Computed values

At the r²SCAN level, the (111) face of chromium platinum boride (Cr₂Pt₆B) (Fm-3m, no. 225) (13.8 Å slab) shows a theoretical bandgap energy of 0.0 eV.

According to HSE06, the (110) face of Ta₃W₄Cr intermetallic (P4/mmm, no. 123) (6.7 Å slab) has a theoretical bandgap energy of 0.0 eV.

According to PBEsol+DMFT, the (010) face of niobium nickel arsenide (Nb₂NiAs) (P2₁/m, no. 11) (3.6 Å slab) has a theoretical bandgap energy of 0.0 eV.

At the HSE06+D3 level, a 2D sheet of HBiSe₂O₆ (Cc, no. 9) (thickness of 3 layers) shows a theoretical bandgap energy of 4.3 eV.

According to HSE06, In₃N₂P (Imm2, no. 44) has a theoretical bandgap energy of 0.0 eV.

According to LDA, a 2D sheet of Zr₂SeTe₃ (P-3m1, no. 164) (1 monolayer) has a theoretical bandgap energy of 0.0 eV.

According to mBJ, indium gallium aluminum nitride (In₃GaAl₃N₇) (Cm, no. 8) has a theoretical bandgap energy of 2.0 eV.

At the r²SCAN level, LuSc₃CS₃ (Amm2, no. 38) shows a theoretical bandgap energy of 0.0 eV.